DFT results

| Compound | Case | Theory | Remark | O-Si bond distance [angstrom] | d(O–Si_ads) [angstrom] |
|---|---|---|---|---|---|
| amorphous SiO₂ with a surface OH density of 4.1 nm⁻² | surface O atom (bonded to Si, and to Si of the adsorbate; 0.4 Å below the adsorbate-free surface's top heavy atom) beside the adsorbed product of the step O-H* + SiH2(NEt2)2 → O-SiH2(NEt2)* + HNEt2, coverage 0.69 per nm² | r²SCAN+rVV10 | one small patch, and a learned potential made the glass; the surface is metastable, as it has a lower form; the product may have lower forms | 1.61 | 1.63 |